formula & symmetry & system & method & result \\
\hline
SrMn2P2 & I4/mmm & - & DFT-r2SCAN & highest magnetic moment on any atom 3.63 μ_B; magnetization 0.00 T; energy of the lowest non-ferromagnetic order relative to the ferromagnetic state -465 meV per magnetic atom \\
LaYSnI2 & P2/m & - & DFT-r2SCAN & density 5.04 g/cc; energy relative to competing phases 11 meV/atom; cohesive energy (E_coh) 4.14 eV/atom \\
CoZr2S3Cl & P-3m1 & - & the learned potential PET-OMATPES, at its own relaxed structure and not DFT's & volume of the structure optimised with an ML potential alone 19.76 Å3/atom; ML-potential formation energy at its own relaxed geometry -1.428 eV/atom; ML-potential energy above competing phases at the potential's own optimised structure 184 meV/atom \\
MoCl3 (molybdenum trichloride) & Pmmn & - & DFT-r2SCAN & total magnetic moment per atom 0.00 μ_B/atom \\
(H3O)CoCl3 & P6_3 & - & DFT-r2SCAN & E_form -0.94 eV/atom \\
TcMn6Ir6 & P4/mmm & - & DFT-r2SCAN & total magnetic moment per atom 0.00 μ_B/atom \\
YTiTaO6 (yttrium titanium tantalate) & Pc & - & DFT-r2SCAN & modulus of rigidity 85 GPa; Young modulus 219 GPa \\
Pb2VTcO6 & Cc & - & r2SCAN+U & E_form -1.78 eV/atom \\
MnRuO3 & Pnma & - & r2SCAN+U & density 6.52 g/cc; Fermi-level density of states 0.255 per eV per atom \\
NaPd2AlO6 & C2/m & - & r2SCAN+rVV10 & B0 71 GPa \\
Tl3TaS4 & R3c & - & DFT-r2SCAN & E_form -0.81 eV/atom \\
ScCr2NbS6 & R-3 & - & r2SCAN+rVV10 & calculated min. direct gap 0.88 eV \\
KTe3 & Cmcm & - & optB86b-vdW & total magnetic moment per atom 0.00 μ_B/atom \\
Rb3Cu2Ge2Cl13 & Cm & - & r2SCAN+rVV10 & volume 24.7 Å3/atom \\
Y2MnCoSi2 & P4/nmm & - & DFT-r2SCAN & highest magnetic moment on any atom 3.52 μ_B; magnetization 0.00 T; absolute DOS spin polarization at EF 0.0 %; energy of the lowest non-ferromagnetic order relative to the ferromagnetic state -83.9 meV per magnetic atom \\
NpNiB4 & I4/mmm & - & DFT-r2SCAN & E_form -0.17 eV/atom \\
Si2O(BO3)2 & Cc & - & DFT-r2SCAN & total magnetic moment per atom 0.00 μ_B/atom \\
LiMnS2 & C2/m & u: 4.0, kelvin: 600 & PBEsol+DMFT at 600 K with U = 4 eV & share of the density of states projected onto magnetic ions at the poorer gap edge in dynamical mean-field theory (0 if there is no gap or a wide band sets it) 44 % \\
RbAu4In4 & I4/m & - & r2SCAN+rVV10 & E_form -0.21 eV/atom \\
CsAlGeSi4 & Ama2 & - & DFT-r2SCAN & density 3.43 g/cc; energy relative to competing phases 88 meV/atom; cohesive energy (E_coh) 3.85 eV/atom; Fermi-level density of states 0.11 per eV per atom \\
FeGeN2 & Pna2_1 & - & DFT-r2SCAN & density 5.69 g/cc; energy relative to competing phases 52 meV/atom; cohesive energy (E_coh) 4.63 eV/atom \\
CsMgPtF5 & Imma & - & DFT-r2SCAN & E_form -2.70 eV/atom \\
Re4Os5Pd & Amm2 & - & DFT-r2SCAN & E_form -0.04 eV/atom \\
CsNaSnTe5 & I4/mcm & - & DFT-r2SCAN & volume 35.9 Å3/atom \\